Calculated properties

* MoSi₂ (I4/mmm), Rh substituting for Si: r2SCAN Bader charge on Rh -0.82 e, atomic magnetic moment of rhodium 0 μB, relaxation volume 4.7 Å3, minimum Rh-Si distance 2.47 Å, minimum Rh-Mo distance 2.65 Å
* Mo₂C (Pbcn), Rh interstitial migration, lattice constants a < c < b: r2SCAN net Bader charge of the Rh atom in the transition state -0.49 e, μ(Rh) at the transition state 0 μB, saddle-point relaxation volume 17.8 Å3, minimum Rh-Mo distance at the transition state 2.24 Å, minimum Rh-C distance at the transition state 2.29 Å